Computed values

r²SCAN gives LaTa7O19 in No. 188 a formation energy per atom of -3.21 eV/atom.
r²SCAN predicts that Ti6AlGe in No. 187 has a net magnetization of 0.00 μ_B/atom.
r²SCAN+rVV10 gives Li3TlGa2O6 in No. 7 a net magnetization of 0.00 μ_B/atom.
r²SCAN predicts that TiFe40Zn7 in No. 111 has a formation energy per atom of 0.01 eV/atom.